Computed values

Calculations on cesium manganese ferrocyanide (Cs2MnFe(CN)6) (Fm-3m, cubic) with r²SCAN yield a μ_0M_s of 0.20 T.